Simulation summary

Crystal & Space group & Theory & Volume per atom [Å^3/atom] \\
\hline
Rb2BrCl5 & R-3m, no. 166 & r²SCAN+rVV10 & 28.5 \\
NaTlSe & P3m1, no. 156 & r²SCAN+rVV10 & 28.9 \\
GdLuO3 & R-3, no. 148 & DFT (r2SCAN) & 14.4 \\
Ba2SrC6F5 & P3m1, no. 156 & DFT (r2SCAN) & 14.8 \\
RhIrSb2Se2 & P2_1, no. 4 & DFT (r2SCAN) & 20.1 \\
Cu2SbI2 & R3m, no. 160 & HSE06+D3 & 27.8 \\
Ni5O4(SO4) & R-3m & r²SCAN+U & 9.8 \\
V3W6Mo2 & C2/m, no. 12 & DFT (r2SCAN) & 15.1 \\